{"compound": "dissociation of adsorbed CH3CH(CH3)OH into adsorbed CH3CH(CH3)O and H on the Ir(111) surface precovered with 1.9 MeCp ligands per nm²", "system": "1.61 nm² cell", "method": "harmonic transition-state theory on optB88-vdW//rev-vdW-DF2", "remark": "the same calculation in rev-vdW-DF2 missed its lab check on clean surfaces' barriers; any barrier to entering the layer is left out; may be too fast, as any rise to the separated fragments isn't counted", "log₁₀ of the reaction probability per gas-surface collision at 300 °C, without blocking by the layer": -2.2}
{"compound": "the reaction chd* → cyclo[CH2CHCHCHCHCH]* + H* on Mo(110) precovered with 1.7 C6H6 per nm²", "system": "1.75 nm² cell, chd: 1,3-cyclohexadiene", "method": "harmonic transition-state theory on RPBE//rev-vdW-DF2", "remark": "any barrier to entering the layer is left out; may be too fast, as any rise to the separated fragments isn't counted", "log₁₀ of the reaction probability per gas-surface collision at 300 °C, without blocking by the layer": -1.6}
{"compound": "reaction HCOOH* → HCOO* + H* on Ru(10-15) precovered with 1.2 DMBD per nm²", "system": "1.69 nm² cell, dmbd: 2,3-dimethylbutadiene", "method": "harmonic transition-state theory on r²SCAN+rVV10//rev-vdW-DF2", "remark": "the same calculation in rev-vdW-DF2 missed its lab check on clean surfaces' barriers; any barrier to entering the layer is left out", "log₁₀ of the reaction probability per gas-surface collision at 300 °C, without blocking by the layer": 0.0}
{"compound": "the reaction RhCl(CO)2* → Rh(CO)2* + Cl* on Rh(211) precovered with 10.3 B per nm²", "system": "1.07 nm² cell", "method": "harmonic transition-state theory on r²SCAN+rVV10//rev-vdW-DF2", "remark": "the same calculation in rev-vdW-DF2 missed its lab check on clean surfaces' barriers; the slab's lower magnetic state isn't used; may be too fast, as any rise to the separated fragments isn't counted", "log10 of the probability of reaction per surface impingement from the gas at 300 °C": 0.0}